Calculated properties

Crystal	Space group	experimental value	Theory	Formation energy from the elements [eV/atom]
hexagonal NaBaBi	P-62m, No. 189	-	HSE06	-0.92
rhombohedral Hf4Ni5Sn4	R3m, No. 160	-	PBEsol	-0.60
monoclinic CuNiO2	C2/m, No. 12	-	HSE06	-1.07
orthorhombic Ti3Fe2BeGe3	Pmmn, No. 59	-	r2SCAN+rVV10	-0.49
monoclinic Pm4Bi2O9	Cm, No. 8	-	r2SCAN	-2.87
orthorhombic WOsPt	Pnma, No. 62	-	r2SCAN	-0.15
tetragonal Cs2NbOBr5	P4/nmm, No. 129	-	r2SCAN	-1.81
Cs3InSn5	I4mm	-	r2SCAN	-0.26
orthorhombic Cs3SrCa2Bi3	Pmmn, No. 59	-	PBE	-0.73
rhombohedral (POCl3)(P4O9)	R3m, No. 160	-	r2SCAN+D4	-1.80
triclinic RbK2As7	P-1, No. 2	-	r2SCAN+rVV10	-0.44
YHfTaO6	Pc	-	r2SCAN	-3.59
Cs2SiH6	Fm-3m	-	r2SCAN	-0.28
monoclinic NaSbS2 (sodium antimony disulfide)	Pc, No. 7	-	rev-vdW-DF2	-0.72
triclinic Co2V3O10	P-1, No. 2	-	r2SCAN	-2.04
Na2Li3Si2H13	P321	-	r2SCAN	-0.14
orthorhombic PbCO3 (lead carbonate)	Pmmn, No. 59	PbCO3 (cerussite, Pnma): formation enthalpy -699.2 kJ/mol (298.15 K)	r2SCAN+rVV10	-1.46
tetragonal strontium magnesium molybdate	-	-	PBE	-2.64
trigonal ordered K0.5Li0.5ZnP	P-3m1, No. 164	-	PBE	-0.49
tetragonal Ti3Pd5	P4/mmm, No. 123	-	r2SCAN	-0.63
rhombohedral Ba3NiO4	R-3c, No. 167	-	r2SCAN+U	-2.39
rhombohedral MgMo2O7 (magnesium dimolybdate)	R-3m, No. 166	-	r2SCAN	-2.30
cubic GdPdAu6	Fm-3m, No. 225	-	r2SCAN	-0.27
rhombohedral SrPbU2O8	R-3m, No. 166	-	r2SCAN+rVV10	-3.10